* gaseous Nb(NtBu)H3, name: (tert-butylimido)trihydridoniobium: B2GP-PLYP-D3(BJ)//ωB97X-D3(BJ) (remark: not checked against measurements) vertical ionization potential 10.09 eV, first adiabatic ionization energy (cation relaxes to a rearranged structure) 7.79 eV, EA_v 0.37 eV, adiabatic electron affinity 0.84 eV, anion vertical detachment energy 1.18 eV
* gaseous P(vinyl), name: vinylphosphorus: r2SCAN-D4//ωB97X-D3(BJ) (remark: not checked against measurements) vertical ionization potential 9.39 eV, first adiabatic ionization energy (cation relaxes to a rearranged structure) 8.76 eV, AEA (anion rearranges) 0.93 eV, vertical electron detachment energy of the rearranged anion 1.09 eV